Simulation summary

Q: What does HSE06 on r²SCAN geometries give for an O atom (bonded to 2 In and 1 Ga; 3.78 Å from the defect) at an O vacancy (charge +2; the missing O was bonded to 1 In, 1 Ga and 1 Zn; nearest metals In at 1.8 Å, Zn at 2.1 Å, Ga at 2.5 Å, Zn at 2.8 Å and Zn at 3.1 Å) in amorphous InGaZnO4 of low density (5.24 g/cm³) (remark: such values missed their lab check; a learned potential made the glass; includes a lasting rearrangement of the glass)?
A: The C_Q(¹⁷O) is 6.21 MHz.